PmPd2Au4 (I4/mmm, no. 139), (110) slab by RPA, on RPBE's structures -> adsorption energy ΔE_ads of H at the random-phase approximation (RPA) level -0.11 eV, E_ads^RPA(CO) -0.82 eV, RPA adsorption energy of H relative to that of CO 0.71 eV
SmRuGe (P4/nmm, no. 129), (001) slab by RPA, on RPBE's structures -> adsorption energy ΔE_ads of H at the random-phase approximation (RPA) level 0.10 eV
YHf2N3 (P-3m1), (0001) surface, sites: 1 by RPA, on RPBE's structures -> adsorption energy ΔE_ads of H at the random-phase approximation (RPA) level -1.14 eV, adsorption energy ΔE_ads of N at the random-phase approximation (RPA) level -0.45 eV, E_ads(H) − E_ads(N) (RPA) -0.69 eV
Pd2Zn (Pnma, no. 62), (010) slab by RPA, on RPBE's structures -> adsorption energy ΔE_ads of H at the random-phase approximation (RPA) level -0.32 eV
NaCl-type LaP, (100) slab, sites: 1 by the study of adsorption in the RPA (on RPBE's orbitals and r²SCAN's structures) -> adsorption energy ΔE_ads of H at the random-phase approximation (RPA) level 0.54 eV, E_ads^RPA(CO) -0.19 eV, RPA adsorption energy of H relative to that of CO 0.73 eV
Mn2Rh (Cmcm), (131) surface by RPA, on RPBE's structures -> adsorption energy ΔE_ads of H at the random-phase approximation (RPA) level -0.48 eV
Zr2InN (P6_3/mmc, no. 194), (0001) slab, sites: 1 by RPA, on RPBE's structures -> adsorption energy ΔE_ads of H at the random-phase approximation (RPA) level -1.39 eV
1T-TiSe2 (P-3m1), (0001) surface, sites: 1 by RPA, on RPBE's structures -> adsorption energy ΔE_ads of H at the random-phase approximation (RPA) level 0.81 eV